Computed values

Calculations on the reaction C4H7O2* + H2 → nPrCOOH + H* at a full inhibitor layer of butanoic acid (bound by nPrCOOH + OH* → C4H7O2* + H2O; 3.4 per nm²) on a-SiO₂ with a surface OH coverage of 4.1 per nm² (1.45 nm² supercell, gas pressure 10 Pa) with transition-state theory on r²SCAN+rVV10 (remark: this method missed its lab check on layers' densities and losses; one patch of a glass that a learned potential made; the slab has a lower form) yield an Arrhenius activation energy for product desorption into the gas phase at 250 °C of 0.75 eV, a log10 of the prefactor of desorption of the gaseous product in s⁻¹ at 250 °C of 17.6 and a log10 of the first-order rate constant for desorption of the gaseous product in s⁻¹ at 250 °C of 10.3.

With transition-state theory on r²SCAN+rVV10, we obtain for the reaction Mo(CO)6 → Mo(CO)5* + CO on (111)-oriented TiN terminated by a full monolayer of NH instead of the next plane of nitrogen (0.93 nm² supercell, gas pressure 10 Pa) (remark: not checked against measurements) an Arrhenius activation energy for product desorption into the gas phase at 250 °C of 0.11 eV, a log10 of the prefactor of desorption of the gaseous product in s⁻¹ at 250 °C of 13.6 and a log10 of the first-order rate constant for desorption of the gaseous product in s⁻¹ at 250 °C of 12.5.